DFT results

compound	symmetry	system	functional	remark	result	measured
KTmO2	R-3m, #166	-	DFT-PBEsol	-	density ρ 6.526 g/cc; mean NN distance 2.385 angstrom; lattice parameter along the a axis 3.398 angstrom; lattice constant c 18.33 angstrom; average distance from the K site to its 6 nearest neighbors 2.749 angstrom	-
TaCo5Al4	P4/mmm, #123	-	PET-OMat-S (machine-learned potential)	-	Hill-averaged shear modulus G_H 98.00 GPa; E_VRH 249.5 GPa; c11 282.5 GPa; c12 129.5 GPa; c13 136.7 GPa; c33 277.1 GPa	-
MgCdZnSe3	Imm2, #44	-	DFT-PBEsol	-	bulk modulus 55 GPa	-
dinickel boride	P63/mmc, #194	-	DFT (LDA)	-	computed E_gap 0.00 eV	Ni2B (I4/mcm): band gap = 0 eV (metallic, no gap)
YZn2Sn2	P4/nmm	-	PET-OMat-S (machine-learned potential)	doubtful: it relaxed to a cell whose proportions differ from the given one's by over 8%	volume per atom 23.3 Å³ per atom	-
Ti3ZrC3	Cmcm	-	revTPSS	doubtful: it includes the strain energy of another functional's geometry	enthalpy of formation -0.87 eV atom⁻¹	-
Sn4PtS10	C2/m, #12	-	optB88-vdW	doubtful: it includes the strain energy of another functional's geometry	enthalpy of formation -0.57 eV atom⁻¹	-
NdAlSi2	P-3m1, #164	under biaxial strain of +1.6% in the (0001) plane	HISS	-	total magnetic moment per atom 0.78 μB per atom	-
YSc2Al2N5	R3m, #160	-	DFT-r2SCAN	-	enthalpy of formation -1.72 eV atom⁻¹	-
ZrSnSe2S2	P-4, #81	-	DFT-r2SCAN	-	volume per atom 31.4 Å³ per atom	-
WV2C	Cmcm	-	SCAN	-	electronic DOS in a window of about ±0.2 eV centered on the Fermi energy 0.442 states/eV per atom	-
C10H6As4Se4	Fmmm, #69	-	DFT (LDA)	-	computed E_gap 0.32 eV	-
Ag2Li2TiS4	C2	-	PET-OMat-S (machine-learned potential)	-	volume per atom 21.5 Å³ per atom	-
CeAg3Sb2	P-3m1, #164	-	DFT (LDA)	-	total magnetic moment per atom 0.16 μB per atom	-
Hg2Cd3Se4Te	Imm2, #44	under biaxial strain of -1% in the (100) plane	Stillinger-Weber (force field)	-	strain energy 1.600 meV per atom; mean in-plane stress (negative in compression) -0.889 GPa	-
PbB2Te4	I422, #97	-	TASK	-	direction-averaged hole mass m_h (harmonic mean) 0.352 m0	-
Ba2MnO3	P-3m1, #164	pressure: 16 GPa	PBEsol+SOC	-	maximum local spin moment 4.363 Bohr magnetons; highest atom-resolved orbital moment m_L in absolute value 0.002 Bohr magnetons	-
LaTiAl2O6	P-3m1, #164	-	DFT (LDA)	-	total magnetic moment per atom 0.10 μB per atom	-
aluminum monoselenide	-	two-dimensional crystal, in-plane ε_xx = ε_yy = +2%	DFT (LDA)	-	lowest ω_opt(Γ) (< 0 if imaginary) 59.48 cm⁻¹	-
SrPbGe2O6	Fm-3m	-0.75% uniaxial strain along [111]	DFT-r2SCAN	-	volume per atom 11.2 Å³ per atom	-
Pt3AuSn8	R-3	at 1.5 GPa	DFT-PBEsol	-	electronic DOS in a window of about ±0.4 eV centered on the Fermi energy 0.489 states/eV per atom	-
Mo2CoNi2Si4	P3m1, #156	-	r2SCAN+SOC	-	electronic DOS in a window of about ±0.2 eV centered on the Fermi energy 0.433 states/eV per atom	-
Au2SnSb2	R-3m, #166	under biaxial strain of -3% in the (0001) plane	r2SCAN+SOC	-	electronic DOS in a window of about ±0.2 eV centered on the Fermi energy 0.441 states/eV per atom	-
Hf2SiGeO8	Cmmm	-	DFT-HSE06	-	effective mass of electrons 0.43 m0	-